Simulation summary

The F–Mn complex (F_N–Mn_Ga) in GaN (charge +2, spin 2, about Cs symmetry, nucleus: Mn with 3 N at 1.90 to 1.92 Å and 1 F at 2.29 Å, part of the defect and with the most spin) was studied in HSE06 (remark: transition-metal guests' couplings missed their lab check; the orbital term is left out, and may be large), where its ⁵⁵Mn principal hyperfine coupling constant of smallest magnitude equals -10.8 MHz, its intermediate-magnitude principal value of the ⁵⁵Mn hyperfine tensor equals -34.7 MHz, its ⁵⁵Mn principal hyperfine coupling constant (largest in magnitude) equals 39.7 MHz and its ⁵⁵Mn A_iso (core-polarisation contribution) equals -237 MHz.